rearranged form of amorphous SiO2 with OH, recoil ejection of Si from the surface, kick along the outward normal to the Si atom and not to its ligands, which has 4 Si-O bonds to the surface or its ligands and lies 2.57 Å below the highest atom, 1.45 nm² cell at 0 K, one trajectory after a recoil of 29.8 eV, the departing fragment being the kicked atoms with any ligands that hung on them, less any that have broken away
functional: r2SCAN molecular dynamics
remark: a learned potential made the glass
maximum restoring force on the departing fragment: 6.60 eV/Å
rise of the departing fragment at the greatest force: 0.34 angstrom